1. HfO₅Y₂ (space group Cmcm, No. 63): r²SCAN static relative permittivity 11.5
2. C₂MoPr₂ (space group P4₂/mnm, No. 136): r²SCAN superconducting gap Δ neglecting 4f magnetic moments 0.26 meV, superconducting gap spread without 4f moments 37 %, London penetration depth in the absence of 4f moments 110 nm, coherence length in the absence of 4f local moments 130 nm, renormalized Sommerfeld coefficient γ0(1 + λep) 9.4 mJ/(K² mol of formula units), D(EF) including both spins 0.53 per eV per atom
3. LiLaO2 (space group P21/c): r²SCAN square root of the per-axis mean-square displacement (MSD) of Li at 0 K 0.085 Å, square root of the per-axis mean-square displacement (MSD) of La at 0 K 0.032 Å, square root of the per-axis mean-square displacement (MSD) of O at 0 K 0.060 Å
4. Ba₃O₅Sc₂Te (space group P4/mmm, No. 123), T = 300 K: r²SCAN lattice thermal conductivity 3.9 W/m-K, isotopically pure lattice thermal conductivity 3.9 W/m-K, phonon thermal conductivity κph in grains of size 100 nm 2.9 W/m-K, phononic thermal diffusivity 2.1 mm²/s, constant-volume heat capacity 1.88 MJ/(m³ K), heat-capacity-weighted anharmonic phonon linewidth as a percentage of frequency 2.3
5. E-type gadolinium pyrosilicate (space group Pnma, No. 62): r²SCAN pressure shift rate of the highest-frequency vibrational mode 4.9 cm-1/GPa, Grüneisen parameter γi of the highest-wavenumber mode 0.54, minimum mode Grüneisen parameter γ_min (ω ≥ 50 cm-1) -0.9, incompressibility 115 GPa
6. NaS₄SiY (space group P2₁, No. 4), T = 300 K: r²SCAN 100 × F_cubic/F_harmonic at classical thermal displacements 18, four-phonon percentage of the total scattering rate of heat-carrying phonons 21, tunnelling contribution as a percentage of thermal conductivity 29
7. GeO₆Ti₂ (space group P4₂/mnm, No. 136), valence-band holes: r2SCAN with spin–orbit coupling S at carrier concentration 1e+18 cm⁻³ and T = 600 K 658 μV/K, S at carrier concentration 1e+19 cm⁻³ and T = 600 K 460 μV/K, S at carrier concentration 1e+20 cm⁻³ and T = 600 K 265 μV/K, S at carrier concentration 1e+21 cm⁻³ and T = 600 K 98 μV/K
8. BaCoO₈P₂ (space group R-3, No. 148): r2SCAN+U and HSE06 static relative permittivity 11.7
9. B₂Ba₄N₄O (space group Cmce, No. 64): r²SCAN average on-site force constant of Ba 89 N/m, average on-site force constant of B 583 N/m, average on-site force constant of O 81 N/m, average on-site force constant of N 311 N/m
10. CuFNb₂O₆Sr (space group I-4m2, No. 119): r2SCAN with spin–orbit coupling (remark: The undoped crystal's own electrons and holes change the coefficient by 10 μV/K or more up to 10²⁰ per cm³ at 300 K, up to 10²¹ at 600 K and up to 10²¹ at 900 K, and the second set's often at heavier doping and lower temperature too. Those values, of which some even have their sign reversed, hang on the gap, and on giving electrons and holes the same relaxation time. r2SCAN usually makes a gap too narrow. HSE06 gives these bands a gap of 1.28 eV; The holes are so heavy that they may hop rather than move in bands, which the calculation assumes) intrinsic electron or hole concentration at 300 K 7e+18 cm^-3, intrinsic electron or hole concentration at 600 K 8e+19 cm^-3, intrinsic electron or hole concentration at 900 K 2.1e+20 cm^-3
11. SrFeF5 (space group P21/c): r2SCAN+U (remark: without LO-TO splitting) ω_max(Γ) 575 1/cm
12. BaHf₂O₇Zn₂ (space group I4/mmm, No. 139): r²SCAN (remark: has imaginary modes; without LO-TO splitting) ω_max(Γ) 719 1/cm
13. cubic perovskite RbMgF3 (space group Pm-3m): r²SCAN energy above the ground-state hull 0.0 meV/atom, E_coh per atom 4.56 eV per atom, mass density 4.14 g/cc
14. GaAlAsP (space group R3m), electrons: HSE06 with spin–orbit coupling maximum PF/τ at 300 K 14 ×10¹⁰ W/(m K² s), maximum PF/τ at 600 K 50 ×10¹⁰ W/(m K² s), maximum PF/τ at 900 K 100 ×10¹⁰ W/(m K² s)
15. AgC₃N₂H₆S (space group P-1, No. 2): r2SCAN+rVV10 vibrational contribution to the free energy at 50 K 202 meV/atom, vibrational contribution to the free energy at 100 K 199 meV/atom, vibrational contribution to the free energy at 200 K 190 meV/atom, vibrational contribution to the free energy at 298 K 177 meV/atom, vibrational contribution to the free energy at 600 K 113 meV/atom, vibrational contribution to the free energy at 1000 K -9 meV/atom
16. TiTa3N4 (space group Pm-3m), Ta 4f core level, reference: tantalum, in space group 229: r²SCAN Fermi-referenced EB 23.94 eV, core-level shift (CLS) 2.34 eV, initial-state core-level shift 2.50 eV, final-state screening contribution to the chemical shift -0.16 eV